DFT results

## Cs$_{8}$AlO$_{4}$ (I-42m, #121), (111)-oriented surface
r2SCAN meta-GGA results
remark: perhaps lowered by a distortion
γ$_{surf}$: 0.03 J/m²

## Tb$_{2}$OBr$_{3}$ (C2/m, #12), (40-1)-oriented surface
r²SCAN+rVV10 results
γ$_{surf}$: 0.19 J/m²

## Pd8Pt2Ga (C2/m), (51-1) surface
r2SCAN meta-GGA results
γ$_{surf}$: 1.52 J/m²

## Rb2MgGeTe4 (C2/c), (100) surface
r²SCAN+rVV10 results
γ$_{surf}$: 0.31 J/m²

## RuOs$_{3}$ (P6$_{3}$/mmc, #194), (20-21)-oriented surface
r2SCAN meta-GGA results
γ$_{surf}$: 3.60 J/m²

## CaLuCuZn$_{3}$As$_{4}$ (P3m1, #156), (01-12)-oriented surface
r2SCAN meta-GGA results
remark: may be polar
γ$_{surf}$: 0.54 J/m²

## ZnAl2GeN4 (I-42m), (111) surface
r2SCAN meta-GGA results
remark: may be polar
γ$_{surf}$: 2.69 J/m²

## BeAl$_{2}$Te$_{4}$ (Amm2, #38), (111)-oriented surface
r²SCAN+rVV10 results
γ$_{surf}$: 0.29 J/m²

## Na$_{13}$Sc$_{2}$As$_{3}$ (P-3m1, #164), (0001)-oriented surface
r2SCAN meta-GGA results
γ$_{surf}$: 0.12 J/m²

## Ca$_{6}$SiBi$_{2}$ (P2$_{1}$/c, #14), (10-1)-oriented surface
r2SCAN meta-GGA results
γ$_{surf}$: 0.54 J/m²

## Mg$_{4}$CuAg$_{3}$Sb$_{4}$ (I-4c2, #120), (111)-oriented surface
r²SCAN+rVV10 results
γ$_{surf}$: 0.79 J/m²

## RbAu3SnSi2Te6 (P3), (11-20) surface
r²SCAN+rVV10 results
γ$_{surf}$: 0.30 J/m²